DFT results

We ran r2SCAN meta-GGA on Cu2In4SbPTe4 (C222) (remark: without LO-TO splitting) and found that its highest-frequency Γ mode without LO–TO splitting is 295 1/cm. When InGa2Al3Sb6 (P3m1) (+2% biaxial strain in the (11-20) plane) is calculated with DFT-LDA, the strain energy is 7.583 meV per atom and the mean in-plane stress (negative in compression) is 2.015 GPa. We ran r2SCAN meta-GGA on orthorhombic FeWB4 (Immm) (remark: doubtful) and found that its bulk elastic modulus is 265 GPa. When CuZn2GaTe4 (I-42m) (+0.8% biaxial strain in the (100) plane) is calculated with DFT (PBEsol), the volume is 27.5 Å3/atom. When Cs2Na2Mg4SbAs3 (I4mm) (-3.6% biaxial strain in the (001) plane) is calculated with HSE06 hybrid DFT, the calculated min. direct gap is 1.478 eV. We ran TM on tetragonal silver tetraiodozincate (Ag2ZnI4) (P-42m) and found that its me* is 0.25 m0. We ran r2SCAN meta-GGA on TiCu2 (Cmcm) and found that its volume is 13.1 Å3/atom. When monoclinic Ti4CO (P2/m) is calculated with r2SCAN meta-GGA, the volume is 12.6 Å3/atom. When Ga2SiS (I-42d) (+2% uniaxial strain along [100]) is calculated with r2SCAN+D4, the ε(0) is 13.9. We ran r2SCAN meta-GGA on ε-Cu3Sn (Pmmn) and found that its density of states within about 0.2 eV of the Fermi energy is 0.257 states/eV per atom. We ran r2SCAN meta-GGA on monoclinic Cs2SrPb2Se4 (C2/m) (-1.5% biaxial strain in the (001) plane) and found that its volume is 36.4 Å3/atom. We ran HSE06 hybrid DFT on orthorhombic TiCoZn (Cmcm) (on the lattice of ZrCoZn) and found that its calculated band gap is 0.00 eV. When MgGa2GeN4 (Pm) (on the lattice of MgAl2GeN4) is calculated with HSE06 hybrid DFT, the calculated band gap is 3.27 eV. When trigonal CdZnSSe (P3m1) (-2.4% biaxial strain in the (0001) plane, other dimensions held) is calculated with PET-MAD-S 1.6 (machine-learned potential) (remark: without LO-TO splitting), the highest-frequency Γ mode without LO–TO splitting is 352 1/cm. When MgZn2SeTe2 (P3m1) (+1.2% uniaxial strain along [0001]) is calculated with revTPSS, the strain energy is 0.524 meV per atom and the uniaxial normal stress (compression negative) is 0.852 GPa. We ran HSE06 hybrid DFT on Ir2RhZn (I-4m2) and found that its density of states within about 0.2 eV of the Fermi energy is 0.440 states/eV per atom and its mean Fermi speed is 5.483 10⁵ m/s. We ran DFT (PBEsol) on hexagonal Hf2GaN (P63/mmc) (+1.5% uniaxial strain along [1-100], other dimensions held) and found that its lowest zone-center optical phonon frequency (negative if imaginary) is 56.55 1/cm. We ran GAM on AgAlO2 (P63/mmc) (+0.75% biaxial strain in the (11-20) plane) and found that its lowest zone-center optical phonon frequency (negative if imaginary) is 47.68 1/cm, its average high-frequency dielectric constant is 5.360 and its directionally averaged long-wavelength refractive index is 2.315. When orthorhombic iron monoboride (FeB) (Cmcm) (-1.2% biaxial strain in the (001) plane) is calculated with r2SCAN+SOC, the net magnetization is 0.93 μB/atom. Measurements on unstrained FeB (FeB type, Pnma) find a saturation moment per atom of 0.56 μB (bulk magnetic measurements). When YLuCuO2 (I4mm) is calculated with optPBE-vdW, the density of states within about 0.2 eV of the Fermi energy is 0.230 states/eV per atom. We ran HSE06 hybrid DFT on trigonal Ta2TiSi3C6 (P3m1) and found that its lowest zone-center optical phonon frequency (negative if imaginary) is 53.11 1/cm. When rhombohedral lanthanum oxide (La2O3) (R-3) is calculated with DFT (PBEsol), the transverse sound velocity vt of the polycrystalline aggregate is 2.796 km/s and the Debye temperature from elastic constants is 351.1 K. In experiments on La2O3 (P-3m1), the Debye temperature is 433 K. We ran MACE-MPA-0+D3(BJ) (machine-learned potential) on monoclinic ScGaAl2N4 (P2/m) and found that its volume is 9.3 Å3/atom. When tetragonal CdHg3Te4 (P-4m2) is calculated with HSE06 hybrid DFT, the calculated band gap is 0.27 eV.